First-principles data

Ba7SnW8N24(111) slab (P1, no. 1) / r2SCAN / specific surface energy 0.61 J/m2
wurtzite-stannite Ag2HgSnSe4 / PBEsol / modulus of rigidity (G) 13 GPa / modulus of elasticity 37 GPa
olivine-type Mg2GeSe4 / r2SCAN+rVV10 / ΔHf -0.99 eV per atom
Ca2Bi10O17 (P1, no. 1) / r2SCAN+rVV10 / ΔHf -1.59 eV per atom
Fe3Co4Ge (P4/mmm) / r2SCAN / theoretical density 8.56 g/cm³ / signed distance to the hull of all other phases (positive above) 6 meV per atom / cohesive energy per atom 4.80 eV per atom / DOS at the Fermi level 0.24 per eV per atom
antiperovskite Nd3PbN (Pm-3m), (211) surface / r2SCAN / specific surface energy 1.02 J/m2
Y2MnFeO6 (P21/c, no. 14) / r2SCAN+U / theoretical density 5.64 g/cm³ / signed distance to the hull of all other phases (positive above) 8 meV per atom
Ag2BeSiTe4 (I-4, no. 82) / HSEsol / net magnetic moment μ 0.00 Bohr magnetons per atom
Ga36SbN35 (P3m1) / r2SCANh / average volume per atom 11.6 Å3/atom
K2NiF4-type La2CoO4 / r2SCAN / elongation of the equilibrium crystal shape 1.33 / particle flatness (Wulff model) 1 / average surface energy γ_avg of the Wulff particle 0.955 J/m2 / formation energy at a particle size of 5 nm -2.831 eV per atom
VIr2Al8(110) slab (Immm, no. 71) / r2SCAN / WF 4.24 eV
Al2Ge2O7 (C2/c, no. 15) / derived from HSE06, and from the study of self-trapping (r2SCAN, with the carrier's self-interaction removed), with any spin-orbit correction / calculated self-trapped electron level above the VBM (any SOC correction included in the gap) 3.37 eV